When UV2O8 (Pnma) is calculated with r2SCAN+rVV10, the formation energy is -2.8 eV/atom.

When orthorhombic MgLi2Cl4 (Imma) is calculated with DFT (r2SCAN), the volume is 20 Å³/atom.

We ran DFT (r2SCAN) on orthorhombic TaO2Cl (tantalum dioxychloride) (Cmcm) and found that its theoretical least direct gap is 3.15 eV.

When trigonal ZnSb2O6 (zinc antimonate) (P-31m) is calculated with a calculation of effective masses (r2SCAN on HSE06's structure, without spin-orbit coupling), the hole mass in the lightest direction is 1.44 mₑ, the hole mass in the heaviest direction is 11.62 mₑ, the holes' distance to the next band at their edge is 0.57 eV, the least vertical distance from the electrons' band to the next, near its edge, in r2SCAN is 4.09 eV and the holes' least distance to the next band, among the states near their edge is 0.19 eV.

When triclinic TeSe (P1) is calculated with r2SCAN with independent particles and G0W0's gap, where absorption reaches 1 per μm (remark: by direct transitions alone, 0.09 eV above the indirect gap), the photon energy at which absorption reaches 1 per μm is 1.12 eV.

When Li2PdH3 (I4/mmm) is calculated with DFT (r2SCAN), the formation energy is -0.3 eV/atom.

When orthorhombic TaSeF3 (Imm2) is calculated with hybrid DFT (HSE06), the theoretical band gap is 3.1 eV.

We ran PBE, for the best-conducting or the mean polarisation on cubic In3Ba (Pm-3m) (wavelength: 633, thickness: 10) and found that its energy of the lowest plasmon for the best-conducting or the mean polarisation is 10.14 eV.